1. amorphous InGaZnO4 (cooled at 3 K/ps), Ga atom (bonded to 5 O; 3.75 Å from the defect) at an O vacancy with one H 2.2 Å away (charge -1; as H on metal; the missing O was bonded to 2 Ga and 1 Zn; the metals nearest to the vacant site are Ga at 1.6 Å, Ga at 1.6 Å, Zn at 2.1 Å, Ga at 3.2 Å and Zn at 3.4 Å): r2SCAN (remark: such values missed their lab check; a learned potential made the glass; metals trap two of the electrons, and in HSE06 such forms are almost never as stable as charge +1; the sign means little, as η is near 1) ⁷¹Ga C_Q 10.8 MHz, quadrupolar asymmetry parameter ηQ 0.96
2. a-Ga-Zn-O (cation ratio Ga:Zn = 1:1), Ga atom (bonded to 4 O at 1.81 to 1.93 Å), defect-free, quenched sample 8: LAK on r²SCAN geometries (remark: such values missed their lab check; a learned potential made the glass; the sign means little, as η is near 1) ⁷¹Ga C_Q 12.5 MHz
3. a-Ga-Zn-O (cation ratio Ga:Zn = 1:5), Ga atom (bonded to 4 O; 3.03 Å from the defect) at an O vacancy (charge 0; the missing O was bonded to 1 Ga and 3 Zn; nearest metals Zn at 1.4 Å, Zn at 1.8 Å, Zn at 1.9 Å, Ga at 3.0 Å and Zn at 3.4 Å): LAK on r²SCAN geometries (remark: such values missed their lab check; a learned potential made the glass; includes a lasting rearrangement of the glass) ⁷¹Ga C_Q 26.1 MHz
4. amorphous oxide with a metal composition of In:Ga:Zn = 1:4:1, Ga atom (bonded to 4 O at 1.84 to 1.88 Å), defect-free, quenched sample 8: LAK on r²SCAN geometries (remark: such values missed their lab check; a learned potential made the glass) ⁷¹Ga C_Q 19.5 MHz
5. amorphous oxide with a metal composition of In:Ga:Zn = 1:2:1, Ga atom (bonded to 4 O at 1.78 to 1.87 Å), defect-free, quenched sample 6: r²SCAN with semicore states (remark: such values missed their lab check; a learned potential made the glass) ⁷¹Ga C_Q 34.4 MHz
6. a-Ga-Zn-O (cation ratio Ga:Zn = 5:1), Ga atom (neighbours O at 1.82, 1.86, 1.88 and 1.92 Å; nearest metal Zn at 2.94 Å; 3.13 Å from the defect) at interstitial H (charge +1; as a hydroxyl; nearest metals Ga at 2.4 Å, Zn at 2.6 Å, Ga at 2.6 Å, Zn at 3.1 Å and Ga at 3.1 Å): r2SCAN (remark: such values missed their lab check; a learned potential made the glass; includes a lasting rearrangement of the glass) ⁷¹Ga C_Q -13.7 MHz, quadrupolar asymmetry parameter ηQ 0.81
7. a-In-Ga-O (cation ratio In:Ga = 3:1), Ga atom (bonded to 4 O; 3.57 Å from the defect) at an O vacancy (charge +2; the missing O was bonded to 3 In; nearest metals In at 2.5 Å, In at 2.6 Å, In at 2.9 Å, Ga at 3.1 Å and In at 3.2 Å): r2SCAN (remark: such values missed their lab check; a learned potential made the glass; includes a lasting rearrangement of the glass) ⁷¹Ga C_Q -21.1 MHz, quadrupolar asymmetry parameter ηQ 0.67
8. amorphous In-Ga oxide (In:Ga = 1:1), Ga atom (bonded to 4 O; 2.45 Å from the defect) at interstitial H (charge +1; as a hydroxyl; nearest metals In at 2.4 Å, Ga at 2.4 Å, Ga at 2.5 Å, In at 2.6 Å and In at 3.8 Å): r2SCAN (remark: such values missed their lab check; a learned potential made the glass) ⁷¹Ga C_Q 18.5 MHz, quadrupolar asymmetry parameter ηQ 0.61
9. amorphous oxide with a metal composition of In:Ga:Zn = 3:2:1, Ga atom (bonded to 4 O; 3.76 Å from the defect) at an O vacancy with one H 2.0 Å away (charge -1; as H on metal; the missing O was bonded to 3 In and 1 Ga; the metals nearest to the vacant site are Ga at 1.8 Å, In at 1.8 Å, In at 2.2 Å, In at 2.4 Å and Ga at 3.8 Å): r2SCAN (remark: such values missed their lab check; a learned potential made the glass; it may ionize in a larger cell; metals trap two of the electrons, and in HSE06 such forms are almost never as stable as charge +1) ⁷¹Ga C_Q -22.4 MHz, quadrupolar asymmetry parameter ηQ 0.40
10. a-Ga-Zn-O (cation ratio Ga:Zn = 2:1), Ga atom (bonded to 4 O at 1.83 to 1.95 Å), defect-free, quenched sample 8: r²SCAN with semicore states (remark: such values missed their lab check; a learned potential made the glass) ⁷¹Ga C_Q 28.2 MHz
11. amorphous oxide with a metal composition of In:Ga:Zn = 2:3:1, Ga atom (bonded to 4 O at 1.82 to 1.86 Å), defect-free, quenched sample 4: r²SCAN with semicore states (remark: such values missed their lab check; a learned potential made the glass) ⁷¹Ga C_Q -5.0 MHz
12. a-In-Ga-O (cation ratio In:Ga = 1:5), Ga atom (with a share of the trapped electrons; neighbours O at 1.90, 2.07 and 2.23 Å; nearest metal Ga at 2.99 Å; 1.5 Å from the defect) at an O vacancy (charge 0; the missing O was bonded to 3 Ga; nearest metals Ga at 1.5 Å, Ga at 2.0 Å, Ga at 2.1 Å, In at 3.5 Å and Ga at 3.7 Å): LAK on r²SCAN geometries (remark: such values missed their lab check; a learned potential made the glass; the sign means little, as η is near 1) ⁷¹Ga C_Q 31.0 MHz, quadrupolar asymmetry parameter ηQ 0.98
13. a-In-Ga-O (cation ratio In:Ga = 1:2), Ga atom (bonded to 4 O at 1.83 to 1.90 Å), defect-free, quenched sample 7: r²SCAN with semicore states (remark: such values missed their lab check; a learned potential made the glass) ⁷¹Ga C_Q -25.2 MHz
14. amorphous Ga2O3, Ga atom (bonded to 3 O and 1 H; to 4 O without the defect; 1.71 Å from the defect) at an O vacancy holding one H (charge +1; as H on metal; the missing O was bonded to 3 Ga; nearest metals Ga at 1.9 Å, Ga at 1.9 Å, Ga at 2.2 Å, Ga at 3.2 Å and Ga at 3.4 Å): LAK on r²SCAN geometries (remark: such values missed their lab check; a learned potential made the glass) ⁷¹Ga C_Q 19.0 MHz
15. amorphous In-Ga-Zn oxide (In:Ga:Zn = 3:1:1), Ga atom (bonded to 5 O at 1.86 to 2.01 Å), defect-free, quenched sample 7: r²SCAN with semicore states (remark: such values missed their lab check; a learned potential made the glass) ⁷¹Ga C_Q -10.7 MHz
16. amorphous oxide with a metal composition of In:Ga:Zn = 5:1:3, Ga atom (bonded to 4 O; 3.93 Å from the defect) at interstitial H (charge -1; as H on metal; nearest metals Zn at 1.7 Å, In at 1.9 Å, Zn at 2.5 Å, Ga at 2.9 Å and In at 3.2 Å): r2SCAN (remark: such values missed their lab check; a learned potential made the glass; usually not the lowest form at this charge) ⁷¹Ga C_Q 20.7 MHz, quadrupolar asymmetry parameter ηQ 0.81